Calculated properties

| Formula | Symmetry | System | Theory | Migration barrier for interstitial Zn along the easiest path, by a learned potential [eV] |
|---|---|---|---|---|
| Ba3Sc2W2O12 | Pn-3m | ion: Zn, by: interstitial, directions: 1 | a learned potential (on structures that it relaxed and DFT didn't) | 5.34 |